DFT results

| crystal | system | method | remark | result |
|---|---|---|---|---|
| HI decomposition (HI* → H* + I*) over F-modified Rh(111) with 11.9 F adatoms per nm² | cell cross-section 1.01 nm^2 | optB88-vdW//rev-vdW-DF2 | the same calculation in rev-vdW-DF2 missed its lab check on clean surfaces' barriers; an adsorbed state may be short-lived; no saddle, as the path falls straight to the products | maximum energy along the proposed reaction path, relative to the adsorbed reactant 0.12 eV |
| formation of Mo(PF3)* and PF3* from Mo(PF3)2* on the Mo/N-terminated (001) facet of β-phase Mo2N | - | rev-vdW-DF2 | this method missed its lab check; the barrier may be far too high, as the path may not begin at the reactant's lowest pose; no saddle, as the path falls straight to the products | maximum energy along the proposed reaction path, relative to the adsorbed reactant 0.78 eV |
| reaction AlH3(N(CH3)3)* → AlH3* + N(CH3)3* on Al/Ni-terminated NiAl(110) precovered with 3.2 PF3 per nm² | cell cross-section 0.94 nm^2 | optB88-vdW//rev-vdW-DF2 | the same calculation in rev-vdW-DF2 missed its lab check on clean surfaces' barriers; no saddle was found on the path | maximum energy along the proposed reaction path, relative to the adsorbed reactant 1.03 eV; peak energy of the proposed reaction pathway with respect to the gaseous reactant -1.02 eV |
| adsorbed-state conversion of Hf(NH)F2 into Hf(HF)NF on (100)-oriented HfN with hafnium/nitrogen surface termination | - | r2SCAN+rVV10//rev-vdW-DF2 | the same calculation in rev-vdW-DF2 missed its lab check; probably too high; no saddle, and the path may rise further | maximum energy along the proposed reaction path, relative to the adsorbed reactant 2.70 eV |
| AlI3* → AlI2* + I* over Al-terminated Al3Ta(110) in the presence of 3.6 N(CH3)2 per nm² | cell cross-section 1.4 nm^2 | rev-vdW-DF2 | this method missed its lab check on clean surfaces' barriers; the layer rearranges into a higher form than its reference, and a lower one may exist; it may split as it lands; no saddle, and the path may rise further | maximum energy along the proposed reaction path, relative to the adsorbed reactant 0.89 eV |
| the reaction AlH(Me-amd)* → Al(Me-amd)* + H* on Ni(111) | Me-amd: N,N'-dimethylacetamidinate | RPBE//rev-vdW-DF2 | no saddle, as the path falls straight to the products; the top lies below the separated reactants or products | maximum energy along the proposed reaction path, relative to the adsorbed reactant -0.10 eV |
| the reaction Ir(C2H4)2(Cp)* → Ir(cyclo[CCHCHCHCH])(C2H4)2* + H* on Ir(111) precovered with 5.0 O per nm² | 1.61 nm² cell | optB88-vdW//rev-vdW-DF2 | the same calculation in rev-vdW-DF2 missed its lab check on clean surfaces' barriers; the barrier may be too low, as DFT didn't follow the whole path; no saddle, as the path falls straight to the products | maximum energy along the proposed reaction path, relative to the adsorbed reactant 0.24 eV |
| Al(CH3)3Cl* → Al(CH3)2Cl* + CH3* on Al-terminated Ni2Al3(10-11) | - | optB88-vdW//rev-vdW-DF2 | the same calculation in rev-vdW-DF2 missed its lab check; no saddle, as the path falls straight to the products | maximum energy along the proposed reaction path, relative to the adsorbed reactant 0.21 eV |
| BHI2(a) → BHI(a) + I(a) on the Mo(110) facet | - | rev-vdW-DF2 | this method missed its lab check; no saddle, as the path falls straight to the products; further bonds break past the saddle | maximum energy along the proposed reaction path, relative to the adsorbed reactant 0.04 eV; peak energy of the proposed reaction pathway with respect to the gaseous reactant -1.36 eV |
| reaction Al(CH3CH(CH2)CH3)3I* → Al(CH3CH(CH2)CH3)2I* + CH3CH(CH2)CH3* on Al/Cu-terminated η2-CuAl(001) (axes b < c < a) | - | RPBE//rev-vdW-DF2 | no saddle was found on the path | maximum energy along the proposed reaction path, relative to the adsorbed reactant 0.24 eV |
| decomposition of adsorbed Ti(NH2)(HI)I2 to adsorbed Ti(NH2)I2 and adsorbed HI on N/Ti-terminated TiN(100) | - | optB88-vdW//rev-vdW-DF2 | the same calculation in rev-vdW-DF2 missed its lab check; a bond is so stretched that an adsorbate may be little more than its pieces; no saddle was found on the path; the top lies below the separated reactants or products | maximum energy along the proposed reaction path, relative to the adsorbed reactant 0.03 eV |
| CH2CH* → C2H2* + H* on Si/Ti-terminated Ti5Si3(0001) | - | rev-vdW-DF2 | this method missed its lab check; the program warned about an electronic state; no saddle, as the path falls straight to the products; the top lies below the separated reactants or products | maximum energy along the proposed reaction path, relative to the adsorbed reactant -0.01 eV |